DFT results

BeZnS2(110) in I-42d, 3.6-Å-thick slab by hybrid DFT (HSE06) -> computed minimum direct band gap 4.885 eV
Sc8CN3S3 in R-3m, N_i^0, supercell size: 30 atoms, reference: pure elements by hybrid DFT (HSE06) (remark: doubtful: it includes the strain energy of another functional's geometry) -> E_f -2.88 eV
Ru3Co(10-10) in P63/mmc, 9.1-Å-thick slab by vdW-DF-C09 -> density of states within about 0.2 eV of the Fermi energy 1.511 states/eV per atom, electron spin polarization in an energy window around EF -0.13 %, maximum spin magnetic moment on a single atom 0.866 Bohr magnetons
SrAc2S2H4 in I4/mmm, neutral S interstitial, 45-atom cell by r2SCAN0 -> computed largest eigenvalue gap in the neighborhood of the Fermi level 3.456 eV, computed energy gap between occupied and unoccupied states 3.456 eV
Li2MgCl4 in Cmmm, Zn_Mg, 1 of 4 replaced by hybrid DFT (HSE06) -> computed largest eigenvalue gap in the neighborhood of the Fermi level 6.560 eV, computed energy gap between occupied and unoccupied states 6.560 eV
SrMg2Zn2In2 in R-3m by PET-MAD-S 1.6 (machine-learned potential) -> C44 30.06 GPa, ν_VRH 0.189, longitudinal wave speed cL in a polycrystal 4.318 km s⁻¹, shear sound speed (polycrystalline) 2.674 km s⁻¹, Debye temperature from elastic wave velocities 304.2 K
Nb3W9S16Cl2Te6 in P3, close pair by r2SCAN+D3(BJ) -> density of states within about 0.4 eV of the Fermi energy 0.266 states/eV per atom
Pb3Zn2S2Te3 in Cm by PET-OMat-S (machine-learned potential) -> V/N 32.5 Å³/atom
Li4OBr2(100) in I4/mmm, 5.8-Å-thick slab by DFT (r2SCAN) -> surface formation energy 0.43 J/m²
In2Ga4As5Sb in Pm, As_Ga^0 (site 2 of 4), supercell size: 24 atoms, reference: pure elements by DFT (r2SCAN) -> E_f 2.08 eV
Ca6PdSb2 in P-62m by DFT (PBEsol) -> C33 63.23 GPa, C44 22.94 GPa, ν_VRH 0.271
Y6GaTe5 in C2/m, V_Y^0 (site 2 of 2), 36 atoms per supercell by DFT (LDA) -> density of states within about 0.4 eV of the Fermi energy 0.399 states/eV per atom
Mg3HgS4 in Cmmm, V_S^0 (next to 1 Hg and 5 Mg), supercell size: 32 atoms, reference: pure elements by DFT (r2SCAN) -> E_f 1.71 eV
YPt2Ge in P63/mmc by DFT (PBEsol) -> density of states within about 0.4 eV of the Fermi energy 0.398 states/eV per atom
Nb2PdAl3 in P63/mmc, (10-10) surface, 13.5 Å film by mTASK -> density of states within about 0.2 eV of the Fermi energy 0.469 states/eV per atom
NbSnS2Se2 in P-3m1, Sb_Sn, 1 of 4 replaced by HSE06+D3(BJ) -> substitution energy 1.46 eV